r2SCAN+rVV10 predicts that an F atom (in F4W; bonded to W, and to Ru of the surface; one of 2 alike) of the adsorbed product of the step WF5* → WF4* + F* (earlier: WF6 dissociates at its bond to F) on bare Ru(0001) surface (adsorbed at an areal density of 0.99/nm²) (remark: the product may have lower forms) has a length of the F–W bond of 1.93 angstrom, a fluorine–ruthenium bond distance to the surface of 2.31 angstrom and a height relative to the topmost heavy atom of the surface before adsorption of 2.3 angstrom. r2SCAN+rVV10 gives an F atom (bonded to W, and to Al of the surface; one of 3 alike) of intact adsorbed WF6 on Al2O3 (amorphous, 7.2 surface F per nm²) (adsorbed at an areal density of 0.90/nm²) (remark: one small patch, and a learned potential made the glass; the surface is metastable, as it has a lower form; a bond of the surface opens) a length of the F–W bond of 2.01 angstrom, a fluorine–aluminum bond distance to the surface of 2.00 angstrom and a height relative to the topmost heavy atom of the surface before adsorption of -1.5 angstrom.